r²SCAN+rVV10 run on 7-cation-layer α-Al2O3(0001) slab (corundum, R-3c) in vacuum, indexed on a 4.8 × 4.8 × 13.0 Å cell, 2×2 cell, bare (remark: not checked against measurements) finished: mean Bader charge of the cations in cation layer 1, counted inward from the surface and averaged over the two faces = 2.48 e, mean Bader charge of the cations in cation layer 2, counted inward from the surface and averaged over the two faces = 2.52 e, mean Bader charge of the cations in cation layer 3, counted inward from the surface and averaged over the two faces = 2.52 e, mean Bader charge of the cations in cation layer 4, counted inward from the surface and averaged over the two faces = 2.52 e
ωB97M-V/SMD//B3LYP-D4 run on transition state 3 of the Ti(OH)2F-OTi(OH)3 + HF2⁻ reaction in water (Ti–O scission pathway, cluster model of TiO2), 3 further explicit waters, etchant at 1 mol/L, a path on which the metal first binds the new group; at this point: Ti-O breaks finished: Wiberg bond order (WBO) of the titanium–oxygen bond to the leaving group = 0.07, IAO-derived charge of the titanium center = 1.62 e, IAO atomic charge on the departing O atom = -0.80 e
rev-vdW-DF2 run on TaH3(ads) on nitrogen-terminated ε-TaN(10-11) finished: net Bader charge of the adsorbate = 0.20 e, work-function difference between the surface with and without the adsorbate, one adsorbate per 1.12 nm² = 0.49 eV, largest harmonic frequency of the adsorbed species = 1713 cm-1
rev-vdW-DF2//r²SCAN+rVV10 run on a-SiO2 slab with a surface OH concentration of 4.1 per nm², reaction O-H* + SiH3Me → O-SiH2Me* + H2 (first ligand exchange), 1.45 nm² cell (remark: r2SCAN+rVV10 missed its lab check on barriers; one patch of a glass that a learned potential made) finished: ΔE‡ relative to the adsorbed reactants = 1.48 eV, relative energy of the TS (separated reactants = 0) = 0.98 eV, back-reaction barrier from the surface-bound products = 2.12 eV, effective barrier with desorption included (largest climb from any state to a later one along the reaction path) = 1.48 eV
LAK on r²SCAN geometries run on amorphous InGaZnO4 (cooled at 3 K/ps), O atom (neighbours Ga at 1.82 Å (which has 4 O), Ga at 1.89 Å (4 O), In at 2.24 Å (6 O); 1.53 Å from the defect) at an O vacancy (charge +2; the missing O was bonded to 2 Ga and 1 Zn; nearest metals Ga at 1.9 Å, Ga at 2.0 Å, Zn at 2.7 Å, Zn at 2.8 Å and Zn at 3.2 Å) (remark: such values missed their lab check; a learned potential made the glass) finished: oxygen-17 quadrupolar coupling C_Q = 3.35 MHz, electric field gradient asymmetry parameter = 0.38
scalar-relativistic r²SCAN run on pair of neutral B and K atoms in vacuum, lowest electronic state found, classical scattering by the repulsive part of the potential, by centre-of-mass energy (remark: not checked against measurements) finished: MTCS at 100 eV = 2.06 Å², MTCS at 300 eV = 1.04 Å², MTCS at 1000 eV = 0.403 Å², MTCS at 3000 eV = 0.150 Å²
RPBE//r²SCAN+rVV10 run on H-terminated Si(111) (one H per top Si atom) with 5.2 H per nm² replaced by F, reaction H(surface) + 1/2 F2(g) → F(surface) + 1/2 H2(g), 1.15 nm² cell (remark: r2SCAN+rVV10 missed its lab check on metals) finished: coverage-averaged reaction energy, 0 → this coverage = -3.51 eV
r²SCAN+rVV10 run on Ni single atom on defective free-standing 1H-WSe2 monolayer with one missing W atom, where it lands from above (remark: this method missed its lab check) finished: height relative to the layer mid-plane (negative below) = 0.23 Å